{"formula": "SnI2", "case": "isolated sheet, in the unit cell of GeI2", "xc": "MS2", "ionization energy [eV]": 5.6}
{"formula": "HfMoS4", "case": "sheet, +1.5% biaxial strain in its plane", "xc": "r²SCAN", "ionization energy [eV]": 6.4}
{"formula": "MoS2", "case": "sheet", "xc": "PBE0@PBE", "ionization energy [eV]": 6.4}
{"formula": "KBiCl4", "case": "isolated sheet", "xc": "RPBE+D3", "ionization energy [eV]": 7.3}
{"formula": "PtSe2", "case": "isolated sheet, -1.5% in-plane biaxial strain", "xc": "GGA-PBE", "ionization energy [eV]": 5.5}
{"formula": "PTeAsSe2", "case": "isolated sheet, uniaxially strained in-plane by +1.5%, normal to a shortest lattice vector", "xc": "LAK", "remark": "doubtful: the k-points may have missed a band edge, or a crossing of bands", "ionization energy [eV]": 4.6}
{"formula": "ScBiSb2Te6", "case": "isolated sheet", "xc": "GGA-PBEsol", "remark": "doubtful", "ionization energy [eV]": 4.9}
{"formula": "WTe2", "case": "sheet, +0.5% biaxial strain in its plane", "xc": "GGA-PBEsol", "ionization energy [eV]": 4.8}
{"formula": "BiSBr", "case": "sheet, +1.5% biaxial strain in its plane", "xc": "GGA-PBE", "ionization energy [eV]": 6.7}
{"formula": "GeTe", "case": "isolated sheet", "xc": "WC", "ionization energy [eV]": 4.1}
{"formula": "GeSSe", "case": "sheet", "xc": "GGA-PBE", "remark": "doubtful", "ionization energy [eV]": 6.1}
{"formula": "Bi3SbTe6", "case": "isolated sheet, -1.2% in-plane biaxial strain", "xc": "r²SCAN", "ionization energy [eV]": 5.3}
{"formula": "ordered Sn0.25Ge0.75Se", "case": "isolated sheet, +1.6% in-plane biaxial strain", "xc": "HSE06@PBE", "remark": "doubtful", "ionization energy [eV]": 4.9}
{"formula": "ordered MoS1.5Se0.5", "case": "isolated sheet, uniaxial ε = -0.75% along the shortest lattice translation", "xc": "GGA-PBEsol", "remark": "doubtful", "ionization energy [eV]": 5.6}
{"formula": "ZnCl2", "case": "isolated sheet", "xc": "HSE", "ionization energy [eV]": 8.8}
{"formula": "VReS4", "case": "isolated sheet, uniaxial ε = +4.5% along the shortest lattice translation", "xc": "optB88-vdW", "ionization energy [eV]": 5.6}
{"formula": "GeSe", "case": "sheet, -2% biaxial strain in its plane", "xc": "GGA-PBE", "remark": "doubtful: the k-points may have missed a band edge, or a crossing of bands", "ionization energy [eV]": 4.3}
{"formula": "AlIn4GaSe6", "case": "isolated sheet", "xc": "GGA-PBE", "remark": "doubtful", "ionization energy [eV]": 5.8}
{"formula": "ZrS2", "case": "isolated sheet", "xc": "HSE06@PBE", "ionization energy [eV]": 7.5}
{"formula": "Ca2ZnCl6", "case": "sheet", "xc": "GGA-PBE", "ionization energy [eV]": 7.9}
{"formula": "GeBi2Te4", "case": "isolated sheet", "xc": "WC", "ionization energy [eV]": 5.2}
{"formula": "WSTe", "case": "isolated sheet", "xc": "GGA-PBE", "remark": "doubtful", "ionization energy [eV]": 3.9}
{"formula": "In6Se5S", "case": "isolated sheet", "xc": "GGA-PBE", "remark": "doubtful", "ionization energy [eV]": 6.0}
{"formula": "InSbSTe2", "case": "isolated sheet, in the unit cell of BiSbSTe2", "xc": "LDA", "remark": "doubtful", "ionization energy [eV]": 5.8}